First-principles data

Ag at the symmetric Σ17 [001] tilt grain boundary with (530) boundary plane in bcc Mo, substitutional at a Mo site 0.5 Å from the GB plane, one solute per 0.87 nm² by r2SCAN meta-GGA (remark: this method missed its lab check) -> segregation energy from a substitutional site in bulk Mo (negative if bound) -0.88 eV